Calculated properties

formula & symmetry & system & measured & functional & remark & result \\
\hline
CdSnSb$_2$ (cadmium tin antimonide) & I$\bar{4}$2d & - & - & LDA & doubtful & shear modulus (Hill average) 20.49 GPa; Young's modulus (Hill average) 53.58 GPa; elastic constant C11 65.27 GPa; elastic constant C12 37.37 GPa; elastic constant C13 36.93 GPa; elastic constant C33 64.15 GPa \\
TaNb$_2$C$_3$ (tantalum niobium carbide) & P$\bar{6}$m2 & - & - & PET-MAD-S 1.6 (machine-learned potential) & - & shear modulus (Hill average) 112.3 GPa; Young's modulus (Hill average) 292.0 GPa; Poisson's ratio (Hill average) 0.300; longitudinal speed of sound in a polycrystal 6.796 km/s; transverse speed of sound in a polycrystal 3.632 km/s; elastic Debye temperature 512.5 K \\
CoPtSi$_4$ (cobalt platinum silicide) & I4$_1$/amd & - & - & MACE-MPA-0 (machine-learned potential) & - & shear modulus (Hill average) 35.42 GPa; Young's modulus (Hill average) 98.80 GPa; elastic constant C11 190.8 GPa; elastic constant C12 146.6 GPa; elastic constant C13 137.2 GPa; elastic constant C33 185.5 GPa \\
MgCd$_2$Zn$_2$O$_5$ (magnesium cadmium zinc oxide) & C2/m & - & - & MACE-MPA-0 (machine-learned potential) & - & shear modulus (Hill average) 53.91 GPa; Young's modulus (Hill average) 143.6 GPa; Poisson's ratio (Hill average) 0.332; longitudinal speed of sound in a polycrystal 5.683 km/s; transverse speed of sound in a polycrystal 2.851 km/s; elastic Debye temperature 421.6 K \\
diamond cubic Si & Fd$\bar{3}$m & - & shear modulus 66.7 GPa (298 K, Voigt-Reuss-Hill average), Young's modulus 162 GPa, C11 165.77 GPa (diamond structure, 298 K), C12 64 GPa (single crystal, 300 K), C44 79.6 GPa (diamond, single crystal, pure) & LDA & - & shear modulus (Hill average) 65.81 GPa; Young's modulus (Hill average) 160.9 GPa; elastic constant C11 163.9 GPa; elastic constant C12 63.13 GPa; elastic constant C44 78.68 GPa \\
In$_3$GaP$_4$ (indium gallium phosphide) & P$\bar{4}$3m & using the In$_3$GaAs$_4$ cell parameters & - & PBE & doubtful & shear modulus (Hill average) 26.33 GPa; Young's modulus (Hill average) 62.86 GPa; elastic constant C11 60.54 GPa; elastic constant C12 21.00 GPa; elastic constant C44 31.90 GPa; Poisson's ratio (Hill average) 0.194 \\
RuCoSi4 & P4/mmm & - & - & PET-OMat-S (machine-learned potential) & - & shear modulus (Hill average) 44.91 GPa; Young's modulus (Hill average) 122.9 GPa; elastic constant C11 204.5 GPa; elastic constant C12 103.7 GPa; elastic constant C13 152.1 GPa; elastic constant C33 195.0 GPa \\
Sn2GeSi & P-4m2 & - & - & PBEsol & - & shear modulus (Hill average) 34.19 GPa; Young's modulus (Hill average) 85.36 GPa; elastic constant C11 107.2 GPa; elastic constant C12 22.99 GPa; elastic constant C13 39.97 GPa; elastic constant C33 88.72 GPa \\
Co8W2NbTi & P3m1, trigonal & - & - & PET-OMat-S (machine-learned potential) & - & shear modulus (Hill average) 98.04 GPa; Young's modulus (Hill average) 254.5 GPa; elastic constant C11 374.6 GPa; elastic constant C12 135.1 GPa; elastic constant C13 129.3 GPa; elastic constant C33 354.7 GPa \\
TaNbCN & P3m1 & - & - & PET-MAD-S 1.6 (machine-learned potential) & - & shear modulus (Hill average) 62.72 GPa; Young's modulus (Hill average) 171.9 GPa; elastic constant C11 288.8 GPa; elastic constant C12 177.6 GPa; elastic constant C13 180.3 GPa; elastic constant C33 350.8 GPa \\
intermetallic LiAl$_3$ & I4/mmm & - & - & MACE-MPA-0 (machine-learned potential) & - & shear modulus (Hill average) 26.42 GPa; Young's modulus (Hill average) 69.21 GPa; elastic constant C11 96.66 GPa; elastic constant C12 40.89 GPa; elastic constant C13 44.25 GPa; elastic constant C33 94.47 GPa \\
Ni$_4$Ge$_3$Si$_3$ & P$\bar{6}$m2 & - & - & SevenNet-l3i5 (machine-learned potential) & - & shear modulus (Hill average) 23.03 GPa; Young's modulus (Hill average) 65.67 GPa; elastic constant C11 157.9 GPa; elastic constant C12 142.6 GPa; elastic constant C13 126.0 GPa; elastic constant C33 243.3 GPa \\